Simulation summary

According to PBEsol on r2SCAN geometries, interstitial In in amorphous MoN (geometry-optimized from the largest cavities, site average) (remark: not checked against measurements; a learned potential made the glass) has an incorporation energy with respect to bulk In of 1.14 eV. According to LAK on r2SCAN+rVV10 geometries, heavily P-doped γ-InSe (R3m), [P] = 1.1×10²¹ cm⁻³ (6.25% of Se sites) (bulk, neutral dopants in a periodic supercell, site with 3 In neighbors below the layer midplane (along z), pristine r2SCAN+rVV10 lattice constants, 3m site symmetry, SOC neglected) (remark: not checked against measurements; another form is close in energy, and other methods may prefer it) has a Fermi level depth below the valence band maximum (undoped host, rigid-band approximation, same hole concentration) of 0.462 eV and a DOS at the Fermi level in the rigid-band approximation (undoped host, same hole density) of 4.1e+21 per eV per cm³. According to HSE06//r2SCAN+rVV10, the reaction HCl(g) → Cl(surface) + 1/2 H2(g) on Ge(111) terminated with 1 ML Cl (one per top Ge atom) and carrying an extra 1.6 Cl/nm² (1.25 nm² slab cell) (remark: r2SCAN+rVV10 missed its lab check on metals; a rebuilt layer, which a real surface needn't reach) has an average ΔE of reaction over the coverage range from zero to the present coverage of 0.68 eV. At the ωB97M-V/SMD//B3LYP-D4 level, Si-O scission by H3PO4(aq) in SiF3-OGa(OH)2(H2O) (Ga silicate cluster) (explicit solvation by 3 further H2O, 1 mol dm⁻³ etchant, by an associative mechanism) (remark: this method missed its lab check; includes the metal's uptake of water; the metal may hold too few waters; forms with a further bridge, which can be much lower, were left out) shows a Gibbs energy of the third reaction intermediate (adduct) minus the summed Gibbs energies of the individual reactants at 25 °C of -21.3 kJ/mol, a Gibbs free energy of the fourth intermediate (adduct) relative to the separated reactants at 25 °C of -18.0 kJ/mol, a ΔG(TS5, Si-O breaking) at 25 °C relative to separated reactants of 15.3 kJ/mol and a G(product complex) − G(separated reactants) at 25 °C of -13.0 kJ/mol. At the BEEF-vdW + harmonic transition-state theory on rescaled rev-vdW-DF2 geometries and vibrations level, outward fluorine transport at the (111)-oriented molybdenum surface (adsorbed fluorine at 5.8 atoms per nm² (3 per cell), only the most loosely bound atom below the surface, moving from its most favorable site between 2.15 and 4.3 Å deep to the most favorable one at most 2.15 Å deep) (remark: not checked against measurements) shows a log₁₀[k(200 °C)/s⁻¹] of 9.7, a log₁₀[k(300 °C)/s⁻¹] of 10.3 and a log₁₀[k(400 °C)/s⁻¹] of 10.7. At the LAK on r2SCAN geometries level, beryllium-doped AlSb (F-43m) with a dopant concentration of 2.7×10²⁰ atoms/cm³ (1.56% of the aluminum replaced) (neutral dopants in a periodic supercell, lattice constants fixed at the undoped r2SCAN+rVV10 values, without SOC) (remark: not checked against measurements) shows an EV − EF (undoped host with the same number of holes in jellium) of 0.115 eV. According to RPBE on rescaled rev-vdW-DF2 geometries, subsurface interstitial H under the Ru(10-11) surface (1.5 H atoms/nm², most stable site up to 2.15 Å deep) (remark: the same calculation in rev-vdW-DF2 missed its lab check on pure metals) has a H solution energy relative to half a gas-phase H2 molecule (negative if exothermic) of 0.54 eV and an energy referenced to hydrogen adsorbed on the surface of 1.03 eV. According to rev-vdW-DF2, Rh(CH2CHCH2)(CO)2* → Rh(CH2CHCH2)(CO)* + CO* on NH/Rh(211) (NH precoverage = 7.5 nm⁻²) (slab cell with a surface area of 1.07 nm²) (remark: the layer rearranges into a higher form than its reference, and a lower one may exist; an earlier saddle may be higher) has a dTS(Rh-O), breaking bond of 2.87 Å, a ν‡ (magnitude of the imaginary frequency, fixed slab) of 52 1/cm, a net adsorbate charge at the transition state from Bader analysis of -0.70 e and a ZPE correction to the forward barrier of -0.03 eV. According to r²SCAN, an O atom (bonded to 1 In and 2 Ga; 1.97 Å from the defect) at interstitial H (charge -1; as a hydroxyl; nearest metals Ga at 2.6 Å, Ga at 2.6 Å, In at 2.6 Å, Ga at 2.6 Å and In at 2.7 Å) in a-InGaZnO (In:Ga:Zn = 3:2:1) (remark: such values missed their lab check; a learned potential made the glass; it may ionize in a larger cell; metals trap two of the electrons, and in HSE06 such forms are almost never as stable as charge +1; the sign means little, as η is near 1) has a NQCC C_Q for ¹⁷O of -4.98 MHz and an asymmetry parameter η of the electric field gradient tensor of 0.92. At the LAK on r2SCAN geometries level, the P63mc phase of AlN incorporating 1.3×10²¹ Ge atoms per cm³ in place of 2.78% of its Al atoms (without spin-orbit coupling, periodic arrangement of neutral dopant atoms, undoped bulk r2SCAN cell dimensions) (remark: not checked against measurements; one dopant per cell can't show mixed charge states) shows a number of free carriers per dopant atom in the host bands of 0.00. At the RPBE//rev-vdW-DF2 level, SiH2I2(a) → SiHI2(a) + H(a) on Si-terminated CoSi2(111) predosed to a coverage of 6.3 I atoms/nm² (slab cell with a surface area of 1.12 nm²) (remark: the layer rearranges into a lower form than its reference; the layer has a lower arrangement that the search missed) shows an Ea,rev (from separately adsorbed products) of 0.80 eV. According to r²SCAN, an O atom (bonded to 2 Ga and 1 Zn; to 3 Ga without the defect; 1.75 Å from the defect) at an O vacancy (charge +2; the missing O was bonded to 2 Ga and 1 Zn; nearest metals Zn at 1.9 Å, Ga at 2.5 Å, Ga at 2.8 Å, Ga at 2.8 Å and Ga at 3.2 Å) in amorphous Ga-Zn oxide (Ga:Zn = 2:1) (remark: not checked against measurements; a learned potential made the glass; without the cell's charged background, about 0.2 eV higher per unit of positive charge; with the core hole its sign may differ) has an O 1s BE shift (initial state only) vs. mean O BE of the defect-free film of 0.76 eV and an initial-state chemical shift of the O 1s XPS binding energy from the same atom's defect-free value of 0.34 eV. According to GGA-PBEsol, AlN (wurtzite), Mg content 16.7% and Zr content 16.7% of cation sites ((0001) film with εxx = εyy = +1% in the film plane, one Al32Mg8Zr8N48 SQS supercell, all dipoles reversed together via the layered hexagonal structure) (remark: the same calculation in r2SCAN+rVV10 missed its lab check; real films switch at far lower fields) has a forward intrinsic coercive field (maximum-slope estimate from the switching path) of 17.0 MV/cm and an Ec (intrinsic, max. path slope, backward) of 16.5 MV/cm. At the HSE level, the Mn-Si pair (Mn_Ga–Si_Ga) in Ga1 N1 (charge +1, spin 2, about Cs symmetry, nucleus: Ga with 4 N at 1.94 to 1.95 Å, 3.2 Å from the atom with the most spin, mean of 2 alike) (remark: the sign means little, as η is near 1) shows a ⁶⁹Ga quadrupolar coupling constant CQ of 4.19 MHz and a ηQ of 0.99. At the GGA-PBEsol level, polar orthorhombic (Pca21) HfO2 with Sr on 6.25% of the cation sites and W on 6.25% of the cation sites (zero external stress, one special quasi-random Hf28Sr2W2O64 cell, domain-wall-free switching with interchange of the spacer and polar layers) (remark: not checked against measurements; another path to the same state is lower) shows an energy barrier for polarization reversal of 51.5 meV per formula unit. At the r2SCAN-D4/SMD//B3LYP-D4 level, Si(OSiH3)(CH3)2–OSiH3 + H2PO4⁻(aq) (Si–O cleavage, low-k SiCOH cluster model) (explicit solvation by 3 further H2O, 1 mol dm⁻³ etchant, by an associative mechanism) (remark: this method missed its lab check; no saddle was found, so a constrained structure stands in for it; in ωB97M-V/SMD it lies below a neighboring minimum, so is no barrier from that side) shows a ΔG of TS1 for Si-O bond formation at 25 °C with respect to the separate reactants of 66.8 kJ/mol.